Calculated properties

At the HSE06 level, an added F atom (bonded to 2 Zn at 2.07 to 2.10 Å and 1 In at 2.10 Å; 2.5 Å into the amorphous InGaZn4O7 from the interface) at an O vacancy with added 2 F (charge 0; 1.3 Å into the amorphous InGaZn4O7 from the interface) in a stack of amorphous HfO2 on amorphous InGaZn4O7 (remark: one small model of the interface) shows an intrinsic-atomic-orbital (IAO) charge of F (ground state) of -0.65 e.

At the HSE06 level, an added F atom (bonded to 1 Ga at 1.92 Å and 1 In at 2.09 Å with an angle of 131°; 2.5 Å into the amorphous InGa3Zn2O8 from the interface) at an O vacancy with added 2 F (charge 0; 2.4 Å into the amorphous InGa3Zn2O8 from the interface) in a stack of a-HfO<sub>2</sub>-coated a-InGa<sub>3</sub>Zn<sub>2</sub>O<sub>8</sub> (remark: one small model of the interface) shows an intrinsic-atomic-orbital (IAO) charge of F (ground state) of -0.51 e.

At the HSE06 level, an added F atom (bonded to 1 Hf at 1.92 Å; 0.7 Å into the amorphous SiO2 from the interface) at an O vacancy with added 2 F (charge 0; at the interface) in a stack of orthorhombic Hf<sub>0.5</sub>Zr<sub>0.5</sub>O<sub>2</sub>(100) film on an amorphous SiO<sub>2</sub> substrate (remark: one small model of the interface; the alloy is an ordered stand-in) shows an intrinsic-atomic-orbital (IAO) charge of F (ground state) of -0.49 e.